Calculated properties

- OH-terminated amorphous HfO2 (6.7 OH nm⁻²), reaction Ge2H6 → GeH3* + GeH3*, cell footprint 1.19 nm²: optB88-vdW//r²SCAN+rVV10 (remark: r2SCAN+rVV10 missed its lab check on barriers; a lower path may exist; one patch of a glass that a learned potential made) energy barrier with respect to the adsorbed state 1.06 eV, apparent activation energy relative to the separated reactants 0.37 eV